Computed values

Compound  Case  Functional  Remark  Result
Se site substituted by O2 in free-standing 2D 1T-HfSe2  -  dielectric-dependent range-separated hybrid r2SCAN  a charge is only barely stable  maximum stable charge state 2 e; minimum stable defect charge q_min -2 e
H2 adsorbed on Ru(0001) precovered with 7.9 O per nm²  1.02 nm² cell  rev-vdW-DF2  -  smallest bond length between H of the adsorbate and Ru of the surface 1.82 Å; r(H–H) within the adsorbate 0.85 Å